DFT results

According to LDA, intermetallic WCu<sub>4</sub>Al<sub>3</sub> in P4/mmm has an average DOS within approximately ±0.2 eV of the Fermi level of 0.277 states/eV per atom.

At the HSE06 level, WC-type RuB ((10-10) plane strained biaxially by +2%, remaining dimensions unchanged) shows an average DOS within approximately ±0.2 eV of the Fermi level of 0.209 states/eV per atom, a Fermi-surface average of v<sub>F</sub> of 8.469 10⁵ m/s, an energy difference ΔE with respect to the unstrained lattice of 20.39 meV per atom and an avg. in-plane stress (+ = tension) of 15.85 GPa.

According to r²SCAN, MgLiCuZn in F-43m has an average DOS within approximately ±0.2 eV of the Fermi level of 0.290 states/eV per atom and a Fermi-surface average of v<sub>F</sub> of 11.40 10⁵ m/s.

According to HSEsol, intermetallic Mg<sub>4</sub>Au<sub>2</sub>In in R-3m (remark: doubtful: the k-mesh, or the interpolation on it, may be too coarse) has an average DOS within approximately ±0.2 eV of the Fermi level of 0.326 states/eV per atom.

At the rev-vdW-DF2 level, intermetallic Ti<sub>2</sub>MoAl in P4/mmm shows an average DOS within approximately ±0.2 eV of the Fermi level of 0.676 states/eV per atom and a Fermi-surface average of v<sub>F</sub> of 3.494 10⁵ m/s.

According to HSE06, fcc Pt has an average DOS within approximately ±0.2 eV of the Fermi level of 1.434 states/eV per atom and a Fermi-surface average of v<sub>F</sub> of 5.001 10⁵ m/s.

At the r²SCAN level, B2 LuZn shows an average DOS within approximately ±0.2 eV of the Fermi level of 0.653 states/eV per atom, a Fermi-surface average of v<sub>F</sub> of 5.246 10⁵ m/s, an isotropically averaged Drude plasma energy of 5.216 eV and an orientation-averaged ρλ product of 10.89 10⁻¹⁶ Ω m².

According to MS2, Cu<sub>7</sub>Ge (copper germanide) in Fm-3m (applied [110]–[001] shear of +0.75%) has an average DOS within approximately ±0.2 eV of the Fermi level of 0.271 states/eV per atom, an energy difference ΔE with respect to the unstrained lattice of 0.201 meV per atom and a shear stress of 0.677 GPa.